| Compound | System | Method | Remark | Phonon-scattering resonance frequency f$_{res}$ [THz] |
|---|---|---|---|---|
| 2H-aluminium nitride | Si interstitial, charge state +4 | r2SCAN + T-matrix | not checked against measurements; the defect's scattering is probably a little low; a weak resonance can come from the cell's size; rough, as an atom is too loosely held to be harmonic | 1.9 |